Computed values

* orthorhombic Li2C2 (lithium carbide) (Immm, No. 71): r²SCAN+rVV10 net spin moment 0.00 μB/atom
* Ag3GaAl4 (R-3m): DFT (r2SCAN) net spin moment 0.00 μB/atom
* Ba3Mg2Cd4As6 (I4/mmm): HSE06+D3 net spin moment 0.00 μB/atom
* rhombohedral Bi2SbTe (R-3m, No. 166): r²SCAN+rVV10 net spin moment 0.00 μB/atom
* Ca3Fe7Si6O24 (C2): r²SCAN+U net spin moment 0.12 μB/atom
* monoclinic CaBi2O4 (C2/m, No. 12): DFT (r2SCAN) net spin moment 0.00 μB/atom
* zinc-blende manganese sulfide: r²SCAN+rVV10 net spin moment 0.00 μB/atom
* hexagonal Ti2AlB6 (P6/mmm, No. 191): r²SCAN+rVV10 net spin moment 0.00 μB/atom
* SrC6F (P-6m2): DFT (r2SCAN) net spin moment 0.00 μB/atom
* monoclinic ZnWO4 (zinc tungstate) (P2/c, No. 13): DFT (r2SCAN) net spin moment 0.00 μB/atom
* NaCa2ScO4 (I4/mmm): DFT (r2SCAN) net spin moment 0.00 μB/atom
* GaAl4P5 (Imm2): hybrid DFT (HSE06) net spin moment 0.00 μB/atom
* monoclinic Sr3YO4 (C2/m, No. 12): r²SCAN+rVV10 net spin moment 0.00 μB/atom
* cubic Co3Si8 (Pm-3m, No. 221): DFT (r2SCAN) net spin moment 0.00 μB/atom
* KV4O10F (Cmc21): DFT (r2SCAN) net spin moment 0.00 μB/atom
* monoclinic MnIrP8 (C2/c, No. 15): DFT (PBEsol) net spin moment 0.00 μB/atom
* trigonal Sc4Nb5C4N5 (P-3m1, No. 164): DFT (PBEsol) net spin moment 0.00 μB/atom
* ZnSnAsP (I212121): DFT (r2SCAN) net spin moment 0.00 μB/atom
* HfB4 (P4/mbm): DFT (PBEsol) net spin moment 0.00 μB/atom
* hexagonal CrB4O6N (P63/m, No. 176): r²SCAN+U net spin moment 0.00 μB/atom
* hexagonal HfZrSe2 (P-6m2, No. 187): r²SCAN+rVV10 net spin moment 0.00 μB/atom
* Sn3TeS5 (P31m): r²SCAN+rVV10 net spin moment 0.00 μB/atom
* tetragonal Cu2Al4Bi (I4/mmm, No. 139): DFT (r2SCAN) net spin moment 0.00 μB/atom
* hexagonal YAgO2 (P63/mmc, No. 194): DFT (r2SCAN) net spin moment 0.00 μB/atom